When the recoil ejection of Si from the surface of bare NiSi(010), in the setting Pnma, whose b is the shortest axis (kick along the outward normal to the Si atom, which has 4 Si-Ni and 1 Si-Si bonds to the surface and lies 0.01 Å below the highest atom, 1.13 nm² cell at 0 K, one trajectory after a recoil of 7.208 eV) is calculated with r²SCAN molecular dynamics, the greatest force pulling the Si back is 2.67 eV/Å, the rise of the Si at the greatest force is 1.70 Å, the angle of its flight from the normal (as the Si comes clear) is 62 degrees, the kinetic energy of its lateral motion (as the Si comes clear) is 0.56 eV, the kinetic energy of the slab (as the Si comes clear) is 0.33 eV and the largest displacement in the slab (as the Si comes clear) is 0.61 Å.